Relaxed structures from a DFT study of CoH(PF3)4 adsorbed on Si-terminated CoSi2(111) precovered with 2.7 N(CH3)2 per nm²

They can include metastable forms and reference structures, such as a clean host or a free molecule. Learned potentials proposed many of the starting structures, and made any amorphous part.

A slab (C8Co49F12H25N4P4Si96), relaxed in rev-vdW-DF2 with the first 72 atoms held:
198
Lattice="13.1029 0 0 -6.5515 11.3475 0 0 0 32.5" pbc="T T F"
Si 4.368 0 6
Si 10.919 0 6
Si 1.092 1.891 6
Si 7.643 1.891 6
Si -2.184 3.783 6
Si 4.368 3.783 6
Si 1.092 5.674 6
Si 7.643 5.674 6
Si -2.184 7.565 6
Si 4.368 7.565 6
Si -5.46 9.456 6
Si 1.092 9.456 6
Co 2.184 0 6.772
Co 8.735 0 6.772
Co -1.092 1.891 6.772
Co 5.46 1.891 6.772
Co 2.184 3.783 6.772
Co 8.735 3.783 6.772
Co -1.092 5.674 6.772
Co 5.459 5.674 6.772
Co -4.368 7.565 6.772
Co 2.184 7.565 6.772
Co -1.092 9.456 6.772
Co 5.459 9.456 6.772
Si 0 0 7.544
Si 6.551 0 7.544
Si 3.276 1.891 7.544
Si 9.827 1.891 7.544
Si 0 3.783 7.544
Si 6.551 3.783 7.544
Si -3.276 5.674 7.544
Si 3.276 5.674 7.544
Si 0 7.565 7.544
Si 6.551 7.565 7.544
Si -3.276 9.456 7.544
Si 3.276 9.456 7.544
Si 2.184 0 9.088
Si 8.735 0 9.088
Si -1.092 1.891 9.088
Si 5.46 1.891 9.088
Si 2.184 3.783 9.088
Si 8.735 3.783 9.088
Si -1.092 5.674 9.088
Si 5.459 5.674 9.088
Si -4.368 7.565 9.088
Si 2.184 7.565 9.088
Si -1.092 9.456 9.088
Si 5.459 9.456 9.088
Co 0 0 9.861
Co 6.551 0 9.861
Co 3.276 1.891 9.861
Co 9.827 1.891 9.861
Co 0 3.783 9.861
Co 6.551 3.783 9.861
Co -3.276 5.674 9.861
Co 3.276 5.674 9.861
Co 0 7.565 9.861
Co 6.551 7.565 9.861
Co -3.276 9.456 9.861
Co 3.276 9.456 9.861
Si 4.368 0 10.633
Si 10.919 0 10.633
Si 1.092 1.891 10.633
Si 7.643 1.891 10.633
Si -2.184 3.783 10.633
Si 4.368 3.783 10.633
Si 1.092 5.674 10.633
Si 7.643 5.674 10.633
Si -2.184 7.565 10.633
Si 4.368 7.565 10.633
Si -5.46 9.456 10.633
Si 1.092 9.456 10.633
Si 6.524 0.007 12.18
Si 13.085 0.003 12.185
Si 3.242 1.888 12.184
Si 9.838 1.906 12.185
Si 0.003 3.764 12.182
Si 6.556 3.765 12.177
Si -3.255 5.657 12.185
Si 3.259 5.68 12.175
Si 0.012 7.586 12.175
Si 6.572 7.579 12.177
Si -3.267 9.441 12.177
Si 3.288 9.48 12.174
Co 4.327 0.003 12.948
Co 7.651 1.868 12.949
Co 4.357 3.784 12.909
Co 1.066 5.678 12.938
Co 7.649 5.668 12.909
Co 4.379 7.573 12.902
Co -5.442 9.479 12.947
Co 1.111 9.493 12.941
Co 10.903 0.028 12.988
Co 1.066 1.868 12.994
Co -2.154 3.779 12.994
Co -2.161 7.542 12.95
Si 5.443 1.894 13.68
Si 2.174 3.787 13.681
Si 8.738 3.781 13.685
Si 5.465 5.669 13.672
Si -4.359 7.561 13.674
Si 2.19 7.58 13.655
Si -1.09 9.464 13.667
Si 5.467 9.46 13.681
Si 2.172 0 13.798
Si 8.736 0.014 13.794
Si 12.003 1.888 13.818
Si -1.079 5.664 13.791
Si 4.329 0.006 15.248
Si 4.355 3.804 15.204
Si 1.094 5.726 15.235
Si 7.635 5.67 15.201
Si -2.125 7.529 15.245
Si 4.39 7.516 15.182
Si -5.43 9.445 15.249
Si 1.139 9.497 15.237
Si 1.085 1.872 15.297
Si 7.628 1.864 15.251
Si -2.14 3.807 15.307
Si 4.336 11.328 15.289
Co 2.202 7.585 15.934
Co -1.076 9.473 15.941
Co 5.445 1.914 15.974
Co 2.151 3.804 15.968
Co 8.721 3.777 15.973
Co 5.474 5.653 15.988
Co -4.335 7.571 15.963
Co 5.456 9.419 15.97
Co 2.174 0.011 16.242
Co 11.976 1.856 16.226
Co -1.073 5.665 16.215
Co 2.18 11.328 16.256
Si 6.482 0.034 16.614
Si 9.74 1.938 16.618
Si 3.301 1.992 16.626
Si 3.292 5.684 16.613
Si 9.743 5.666 16.613
Si 6.562 7.533 16.612
Si 6.499 11.262 16.597
Si 0.052 3.787 16.729
Si 6.547 3.785 16.706
Si 0.052 7.66 16.657
Si -3.2 9.383 16.682
Si 3.349 9.312 16.751
N -0.542 2.79 18.128
N -0.494 6.678 18.088
N -3.785 10.369 18.093
N 2.738 10.35 18.111
H 1.366 5.678 18.346
H 4.566 0.124 18.366
H 11.103 0.071 18.389
H 1.28 1.734 18.407
H 10.76 3.894 18.397
H -2.366 7.651 18.366
H 7.532 9.243 18.371
H 0.899 9.316 18.368
C 0.549 6.095 18.946
C 0.421 2.091 18.989
C -1.646 3.272 18.972
C -1.564 7.189 18.956
C -4.83 9.799 18.957
C 1.657 9.837 18.966
C 3.724 11.009 18.982
C -2.816 11.066 18.952
H 10.909 2.416 19.395
H 9.785 0.477 19.536
H 3.238 0.551 19.478
H -0.07 1.228 19.472
H 6.082 4.42 19.521
H -2.001 6.361 19.537
H -5.342 10.605 19.509
H 1.168 10.676 19.488
H 0.12 5.299 19.574
H 0.971 6.867 19.614
F 3.362 3.517 19.74
F 8.38 6.145 19.705
H -1.158 7.939 19.662
H -4.374 9.11 19.692
H 2.069 9.137 19.716
H 4.135 10.282 19.707
H -2.408 10.369 19.708
F 8.304 2.561 19.803
H 0.787 2.771 19.78
H -1.25 3.865 19.817
F 6.215 1.451 20.008
F 3.465 5.87 20.082
F 6.385 7.398 20.054
P 7.012 2.622 20.709
P 4.058 4.547 20.711
P 7.143 6.164 20.684
Co 6.087 4.43 21.042
F 7.581 1.77 21.924
F 3.026 4.422 21.913
F 7.84 6.949 21.877
P 6.102 4.447 23.118
F 5.376 3.291 23.904
F 7.479 4.404 23.88
F 5.464 5.67 23.881

A slab (C8Co49F12H25N4P4Si96), relaxed in rev-vdW-DF2 with the first 72 atoms held:
198
Lattice="13.1029 0 0 -6.5515 11.3475 0 0 0 32.5" pbc="T T F"
Si 4.368 0 6
Si 10.919 0 6
Si 1.092 1.891 6
Si 7.643 1.891 6
Si -2.184 3.783 6
Si 4.368 3.783 6
Si 1.092 5.674 6
Si 7.643 5.674 6
Si -2.184 7.565 6
Si 4.368 7.565 6
Si -5.46 9.456 6
Si 1.092 9.456 6
Co 2.184 0 6.772
Co 8.735 0 6.772
Co -1.092 1.891 6.772
Co 5.46 1.891 6.772
Co 2.184 3.783 6.772
Co 8.735 3.783 6.772
Co -1.092 5.674 6.772
Co 5.459 5.674 6.772
Co -4.368 7.565 6.772
Co 2.184 7.565 6.772
Co -1.092 9.456 6.772
Co 5.459 9.456 6.772
Si 0 0 7.544
Si 6.551 0 7.544
Si 3.276 1.891 7.544
Si 9.827 1.891 7.544
Si 0 3.783 7.544
Si 6.551 3.783 7.544
Si -3.276 5.674 7.544
Si 3.276 5.674 7.544
Si 0 7.565 7.544
Si 6.551 7.565 7.544
Si -3.276 9.456 7.544
Si 3.276 9.456 7.544
Si 2.184 0 9.088
Si 8.735 0 9.088
Si -1.092 1.891 9.088
Si 5.46 1.891 9.088
Si 2.184 3.783 9.088
Si 8.735 3.783 9.088
Si -1.092 5.674 9.088
Si 5.459 5.674 9.088
Si -4.368 7.565 9.088
Si 2.184 7.565 9.088
Si -1.092 9.456 9.088
Si 5.459 9.456 9.088
Co 0 0 9.861
Co 6.551 0 9.861
Co 3.276 1.891 9.861
Co 9.827 1.891 9.861
Co 0 3.783 9.861
Co 6.551 3.783 9.861
Co -3.276 5.674 9.861
Co 3.276 5.674 9.861
Co 0 7.565 9.861
Co 6.551 7.565 9.861
Co -3.276 9.456 9.861
Co 3.276 9.456 9.861
Si 4.368 0 10.633
Si 10.919 0 10.633
Si 1.092 1.891 10.633
Si 7.643 1.891 10.633
Si -2.184 3.783 10.633
Si 4.368 3.783 10.633
Si 1.092 5.674 10.633
Si 7.643 5.674 10.633
Si -2.184 7.565 10.633
Si 4.368 7.565 10.633
Si -5.46 9.456 10.633
Si 1.092 9.456 10.633
Si 0.011 0.018 12.185
Si 3.284 1.876 12.187
Si 9.83 1.87 12.177
Si 0.013 3.76 12.177
Si 6.534 3.792 12.178
Si -3.262 5.686 12.175
Si 3.294 5.698 12.18
Si 0.011 7.545 12.176
Si 6.566 7.597 12.183
Si -3.294 9.464 12.183
Si 3.258 9.46 12.178
Si -0.025 11.34 12.187
Co 7.635 1.893 12.907
Co 4.344 3.792 12.946
Co 10.918 3.771 12.905
Co 1.114 5.642 12.939
Co 7.65 5.684 12.91
Co -2.17 7.587 12.937
Co 4.391 7.602 12.948
Co 1.061 9.45 12.95
Co 4.379 11.325 12.948
Co 1.122 1.892 12.986
Co -5.47 9.493 12.994
Co -2.201 11.325 12.992
Si 5.457 1.892 13.68
Si 12.011 1.887 13.686
Si 8.729 3.782 13.678
Si -1.083 5.663 13.656
Si 5.469 5.69 13.68
Si -4.36 7.574 13.677
Si 2.188 7.562 13.668
Si 2.175 11.344 13.672
Si 2.183 0.011 13.815
Si 2.194 3.776 13.789
Si -1.107 9.45 13.787
Si 5.462 9.47 13.801
Si 7.646 1.896 15.2
Si 4.351 3.808 15.247
Si 10.865 3.783 15.186
Si 1.105 5.609 15.236
Si 7.669 5.67 15.203
Si -2.14 7.529 15.233
Si 4.391 7.596 15.248
Si 1.03 9.419 15.245
Si 1.091 1.926 15.289
Si 7.628 9.473 15.297
Si -2.184 11.29 15.307
Si 4.344 11.33 15.252
Co -1.084 5.64 15.936
Co 2.19 7.54 15.944
Co 5.463 1.899 15.968
Co 11.983 1.914 15.979
Co 8.708 3.775 16.001
Co 5.487 5.674 15.974
Co -4.336 7.58 15.963
Co 2.173 11.314 15.959
Co 2.172 0.043 16.222
Co 2.172 3.792 16.244
Co -1.11 9.433 16.211
Co 5.472 9.461 16.244
Si -0.046 0.089 16.603
Si 6.588 0.07 16.608
Si 3.363 1.94 16.611
Si 9.791 1.894 16.623
Si 3.343 5.717 16.614
Si 9.824 5.657 16.611
Si 6.623 7.496 16.623
Si 6.546 3.782 16.689
Si 0.054 7.465 16.658
Si -3.3 9.405 16.722
Si 3.17 9.428 16.684
Si -0.152 3.791 16.767
N 1.077 3.805 18.112
N -0.529 8.411 18.095
N 4.313 9.454 18.097
N -3.86 10.409 18.129
H 4.555 0.052 18.385
H 10.794 0.217 18.355
H 1.095 1.702 18.397
H 1.086 5.915 18.372
H -2.327 7.298 18.355
H 4.385 7.345 18.385
H 7.412 9.369 18.407
H 1.238 9.563 18.376
C 1.201 2.625 18.98
C 1.206 4.998 18.962
C -1.558 7.801 18.953
C 4.437 8.274 18.964
C 0.449 9.08 18.965
C -4.945 9.922 18.991
C 4.339 10.651 18.951
C -2.884 11.12 18.966
H 3.214 0.684 19.385
H 2.208 5.014 19.426
H 2.189 2.637 19.47
H 8.116 3.688 19.486
H 5.404 8.307 19.494
H 5.288 10.69 19.511
H -5.438 10.777 19.487
H -1.099 7.053 19.625
H -2.034 8.574 19.576
H -0.056 9.855 19.564
F 7.596 0.876 19.75
F -2.222 4.571 19.687
F 7.899 6.558 19.672
H 0.911 8.348 19.655
H 3.628 8.268 19.718
H 3.505 10.618 19.677
H 0.419 2.642 19.762
H 0.442 4.979 19.76
H -4.539 9.253 19.772
H -2.57 10.484 19.814
F 5.592 2.134 20.003
F 5.777 5.523 19.991
F 10.765 2.232 20.058
P 7.216 5.515 20.639
P 7.014 2.011 20.679
P 10.164 3.562 20.667
Co 8.136 3.707 21.002
F 6.903 6.519 21.83
F 6.575 1.078 21.888
F -1.916 3.699 21.876
P 8.131 3.733 23.078
F 6.755 3.809 23.843
F 8.872 4.897 23.837
F 8.756 2.52 23.866

A slab (C8Co49F12H25N4P4Si96), relaxed in rev-vdW-DF2 with the first 72 atoms held:
198
Lattice="13.1029 0 0 -6.5515 11.3475 0 0 0 32.5" pbc="T T F"
Si 4.368 0 6
Si 10.919 0 6
Si 1.092 1.891 6
Si 7.643 1.891 6
Si -2.184 3.783 6
Si 4.368 3.783 6
Si 1.092 5.674 6
Si 7.643 5.674 6
Si -2.184 7.565 6
Si 4.368 7.565 6
Si -5.46 9.456 6
Si 1.092 9.456 6
Co 2.184 0 6.772
Co 8.735 0 6.772
Co -1.092 1.891 6.772
Co 5.46 1.891 6.772
Co 2.184 3.783 6.772
Co 8.735 3.783 6.772
Co -1.092 5.674 6.772
Co 5.459 5.674 6.772
Co -4.368 7.565 6.772
Co 2.184 7.565 6.772
Co -1.092 9.456 6.772
Co 5.459 9.456 6.772
Si 0 0 7.544
Si 6.551 0 7.544
Si 3.276 1.891 7.544
Si 9.827 1.891 7.544
Si 0 3.783 7.544
Si 6.551 3.783 7.544
Si -3.276 5.674 7.544
Si 3.276 5.674 7.544
Si 0 7.565 7.544
Si 6.551 7.565 7.544
Si -3.276 9.456 7.544
Si 3.276 9.456 7.544
Si 2.184 0 9.088
Si 8.735 0 9.088
Si -1.092 1.891 9.088
Si 5.46 1.891 9.088
Si 2.184 3.783 9.088
Si 8.735 3.783 9.088
Si -1.092 5.674 9.088
Si 5.459 5.674 9.088
Si -4.368 7.565 9.088
Si 2.184 7.565 9.088
Si -1.092 9.456 9.088
Si 5.459 9.456 9.088
Co 0 0 9.861
Co 6.551 0 9.861
Co 3.276 1.891 9.861
Co 9.827 1.891 9.861
Co 0 3.783 9.861
Co 6.551 3.783 9.861
Co -3.276 5.674 9.861
Co 3.276 5.674 9.861
Co 0 7.565 9.861
Co 6.551 7.565 9.861
Co -3.276 9.456 9.861
Co 3.276 9.456 9.861
Si 4.368 0 10.633
Si 10.919 0 10.633
Si 1.092 1.891 10.633
Si 7.643 1.891 10.633
Si -2.184 3.783 10.633
Si 4.368 3.783 10.633
Si 1.092 5.674 10.633
Si 7.643 5.674 10.633
Si -2.184 7.565 10.633
Si 4.368 7.565 10.633
Si -5.46 9.456 10.633
Si 1.092 9.456 10.633
Si 6.563 0.029 12.18
Si 3.293 1.88 12.177
Si 9.837 1.877 12.177
Si -0.02 3.774 12.177
Si 6.572 3.811 12.183
Si -3.267 5.693 12.185
Si 3.281 5.692 12.175
Si -0.026 7.567 12.175
Si 6.567 7.553 12.182
Si -3.293 9.457 12.187
Si 3.253 9.456 12.176
Si 6.557 11.321 12.187
Co 1.097 1.884 12.907
Co 7.663 1.929 12.95
Co 4.374 3.793 12.911
Co 10.892 3.78 12.947
Co 1.082 5.669 12.902
Co 4.381 7.589 12.938
Co 1.053 9.46 12.941
Co -2.163 11.332 12.949
Co 4.378 11.318 12.95
Co 7.68 5.683 12.994
Co -2.199 7.593 12.986
Co 7.633 9.43 12.991
Si 8.73 0.003 13.668
Si 5.468 1.907 13.685
Si 12.012 1.882 13.673
Si 2.187 3.777 13.673
Si -1.096 5.671 13.679
Si 5.463 5.685 13.681
Si 2.171 7.567 13.654
Si -4.366 11.345 13.681
Si 8.743 3.792 13.8
Si -4.358 7.57 13.814
Si 5.462 9.441 13.787
Si -1.103 9.462 13.792
Si 1.097 1.895 15.2
Si 7.654 1.927 15.25
Si 4.352 3.801 15.206
Si 1.121 5.629 15.181
Si 4.318 7.587 15.234
Si 1.03 9.436 15.237
Si 4.367 11.278 15.244
Si 4.398 -0.001 15.252
Si 10.911 3.75 15.251
Si 7.663 5.67 15.298
Si -2.155 7.582 15.287
Si 7.596 9.43 15.306
Co 2.155 7.558 15.933
Co 2.159 11.343 15.943
Co 2.191 0.008 15.968
Co 5.444 1.913 15.981
Co 11.987 1.866 15.962
Co 2.19 3.757 15.989
Co -1.061 5.657 15.968
Co 5.455 5.711 15.968
Co 8.728 3.796 16.243
Co -4.324 7.577 16.221
Co 5.453 9.433 16.21
Co -1.078 9.448 16.252
Si 0.046 0.069 16.609
Si 6.556 0.075 16.618
Si 0.02 3.757 16.614
Si 6.451 3.81 16.628
Si -3.177 5.676 16.596
Si 3.257 5.663 16.61
Si -3.276 9.555 16.613
Si 9.853 1.788 16.685
Si 3.274 1.894 16.709
Si 0.085 7.431 16.748
Si 6.52 7.522 16.724
Si 3.165 9.458 16.656
N 9.291 2.791 18.095
N 7.676 7.54 18.127
N -0.51 8.473 18.111
N 4.285 9.436 18.088
H 4.221 7.324 18.344
H 10.935 0.196 18.368
H 7.438 1.781 18.367
H -1.945 3.776 18.37
H 7.68 5.435 18.407
H -2.343 7.44 18.386
H 1.307 9.546 18.37
H -5.484 9.652 18.393
C 4.271 8.24 18.945
C 8.204 2.3 18.954
C 10.308 3.411 18.957
C 7.802 6.357 18.989
C -1.574 7.947 18.98
C 7.812 8.738 18.968
C 0.476 9.15 18.967
C 4.379 10.618 18.957
H -4.275 8.788 19.388
H 2.98 2.598 19.515
H 7.729 3.148 19.477
H 9.866 4.255 19.512
H 8.796 6.352 19.47
H -2.033 8.778 19.539
H -0.004 9.992 19.492
H 5.314 10.579 19.541
H 5.177 8.213 19.571
H 3.393 8.26 19.616
F 0.356 1.424 19.709
H 8.603 1.6 19.711
H 10.679 2.671 19.69
F 5.085 4.541 19.726
H -1.151 7.223 19.702
H 0.875 8.441 19.716
H 3.525 10.644 19.661
H 7.032 6.381 19.781
H 7.102 8.693 19.815
F -3.024 11.111 19.775
F 5.519 1.03 20.026
F 0.224 3.775 20.065
F 2.974 5.586 20.064
P 4.096 0.907 20.703
P 0.942 2.514 20.688
P 3.848 4.432 20.697
Co 2.972 2.599 21.036
F -0.076 2.279 21.885
F 4.456 5.281 21.895
F -2.015 11.327 21.915
P 2.965 2.6 23.113
F 2.338 1.378 23.883
F 4.335 2.673 23.887
F 2.215 3.755 23.879

A slab (C8Co49F12H25N4P4Si96), relaxed in rev-vdW-DF2 with the first 72 atoms held:
198
Lattice="13.1029 0 0 -6.5515 11.3475 0 0 0 32.5" pbc="T T F"
Si 4.368 0 6
Si 10.919 0 6
Si 1.092 1.891 6
Si 7.643 1.891 6
Si -2.184 3.783 6
Si 4.368 3.783 6
Si 1.092 5.674 6
Si 7.643 5.674 6
Si -2.184 7.565 6
Si 4.368 7.565 6
Si -5.46 9.456 6
Si 1.092 9.456 6
Co 2.184 0 6.772
Co 8.735 0 6.772
Co -1.092 1.891 6.772
Co 5.46 1.891 6.772
Co 2.184 3.783 6.772
Co 8.735 3.783 6.772
Co -1.092 5.674 6.772
Co 5.459 5.674 6.772
Co -4.368 7.565 6.772
Co 2.184 7.565 6.772
Co -1.092 9.456 6.772
Co 5.459 9.456 6.772
Si 0 0 7.544
Si 6.551 0 7.544
Si 3.276 1.891 7.544
Si 9.827 1.891 7.544
Si 0 3.783 7.544
Si 6.551 3.783 7.544
Si -3.276 5.674 7.544
Si 3.276 5.674 7.544
Si 0 7.565 7.544
Si 6.551 7.565 7.544
Si -3.276 9.456 7.544
Si 3.276 9.456 7.544
Si 2.184 0 9.088
Si 8.735 0 9.088
Si -1.092 1.891 9.088
Si 5.46 1.891 9.088
Si 2.184 3.783 9.088
Si 8.735 3.783 9.088
Si -1.092 5.674 9.088
Si 5.459 5.674 9.088
Si -4.368 7.565 9.088
Si 2.184 7.565 9.088
Si -1.092 9.456 9.088
Si 5.459 9.456 9.088
Co 0 0 9.861
Co 6.551 0 9.861
Co 3.276 1.891 9.861
Co 9.827 1.891 9.861
Co 0 3.783 9.861
Co 6.551 3.783 9.861
Co -3.276 5.674 9.861
Co 3.276 5.674 9.861
Co 0 7.565 9.861
Co 6.551 7.565 9.861
Co -3.276 9.456 9.861
Co 3.276 9.456 9.861
Si 4.368 0 10.633
Si 10.919 0 10.633
Si 1.092 1.891 10.633
Si 7.643 1.891 10.633
Si -2.184 3.783 10.633
Si 4.368 3.783 10.633
Si 1.092 5.674 10.633
Si 7.643 5.674 10.633
Si -2.184 7.565 10.633
Si 4.368 7.565 10.633
Si -5.46 9.456 10.633
Si 1.092 9.456 10.633
Si 0.015 0.013 12.176
Si 6.571 0.025 12.18
Si 3.287 1.871 12.177
Si 9.842 1.925 12.182
Si -0.018 3.789 12.183
Si 6.534 3.786 12.178
Si -3.263 5.691 12.185
Si 3.25 5.664 12.186
Si 0.009 7.549 12.187
Si 6.556 7.543 12.177
Si -3.26 9.434 12.177
Si 3.258 9.466 12.178
Co 10.926 0.012 12.908
Co 1.107 1.913 12.939
Co 7.667 1.929 12.949
Co 4.337 3.775 12.95
Co 7.656 5.65 12.949
Co 4.359 7.565 12.904
Co 7.646 9.445 12.902
Co 1.068 9.466 12.946
Co -2.161 11.316 12.94
Co -2.194 3.819 12.996
Co 1.074 5.65 12.992
Co -2.152 7.565 12.987
Si 8.745 0.017 13.68
Si -1.083 1.901 13.682
Si 5.465 1.888 13.67
Si 5.452 5.669 13.672
Si 2.181 7.565 13.678
Si 8.736 7.561 13.685
Si 5.454 9.456 13.668
Si -4.358 11.336 13.659
Si 2.169 3.775 13.789
Si 8.74 3.795 13.803
Si -1.091 5.684 13.817
Si -1.081 9.45 13.79
Si 10.945 0 15.201
Si 1.136 1.856 15.236
Si 4.308 3.746 15.245
Si 4.37 7.566 15.195
Si 1.075 9.482 15.247
Si 7.592 9.458 15.182
Si -2.17 11.284 15.237
Si 7.67 1.923 15.251
Si 10.905 3.797 15.3
Si 1.094 5.617 15.308
Si 7.622 5.653 15.254
Si -2.183 7.599 15.29
Co 5.468 1.867 15.946
Co -4.359 11.315 15.94
Co 8.762 0.001 15.973
Co -1.057 1.905 15.971
Co 5.451 5.638 15.96
Co 2.187 7.573 15.964
Co 8.708 7.585 15.977
Co 5.433 9.448 15.981
Co 2.168 3.761 16.212
Co 8.751 3.785 16.249
Co -1.101 5.717 16.224
Co -1.104 9.466 16.246
Si 6.619 0.043 16.616
Si 9.904 1.817 16.635
Si 3.314 5.746 16.611
Si -3.32 5.762 16.604
Si 0.089 7.615 16.612
Si 6.515 7.57 16.615
Si 6.547 11.325 16.614
Si 3.333 1.794 16.661
Si -0.021 3.732 16.725
Si 6.449 3.754 16.688
Si 3.276 9.458 16.675
Si -3.428 9.462 16.76
N 2.753 2.746 18.097
N 7.594 3.776 18.103
N -0.579 4.735 18.135
N -2.207 9.475 18.112
H 0.952 1.641 18.347
H 4.351 0.237 18.372
H 7.658 1.666 18.387
H 10.692 3.697 18.409
H 4.527 3.887 18.376
H 1.285 5.727 18.394
H 7.515 5.887 18.372
H -2.181 7.371 18.392
C 1.723 2.133 18.95
C 7.714 2.594 18.968
C 3.726 3.423 18.966
C -1.662 4.244 18.996
C 7.625 4.97 18.962
C 0.397 5.446 18.974
C -2.088 8.294 18.979
C -2.095 10.667 18.964
H -0.057 6.358 19.393
H 8.681 2.618 19.499
H 3.223 4.216 19.545
H 8.581 5.012 19.511
H -2.153 5.095 19.5
H -1.106 8.309 19.481
F 7.334 9.446 19.48
H -1.105 10.682 19.451
H 2.178 1.374 19.615
H 1.251 2.899 19.584
H 6.903 2.591 19.721
H 4.173 2.701 19.675
H 6.802 4.926 19.699
F 4.768 6.803 19.694
H -2.877 10.65 19.746
H -1.256 3.567 19.771
H 0.71 4.81 19.821
H -2.879 8.304 19.752
F 9.91 0.075 19.897
F 2.7 7.994 19.929
F 12.214 0.704 20.05
P 4.034 7.742 20.727
P 4.584 11.231 20.864
F 7.583 7.654 21.027
P 6.936 9.09 20.952
Co 4.988 9.349 21.619
F 3.473 6.602 21.676
F -5.018 9.887 21.684
F 10.749 1.021 21.895
H 3.599 9.556 22.123
P 5.301 9.189 23.651
F 6.72 8.823 24.248
F 4.448 8.135 24.459
F 4.997 10.437 24.57
